{"formula": "niobium arsenide NbAs", "sg": "I41md", "case": "brittle cleavage parallel to the (001) crystallographic plane, structure type: NbAs", "xc": "r²SCAN", "remark": "this method missed its lab check; r2SCAN probably overstates the clean faces' magnetism; the clean faces are a reconstruction, which may need heat to form; leaves out plastic flow and lattice trapping", "lowest mode-I Griffith critical stress intensity KG among all crack-front directions [MPa m^0.5]": 0.71, "maximum Griffith mode-I fracture toughness over crack-front directions [MPa m^0.5]": 0.73}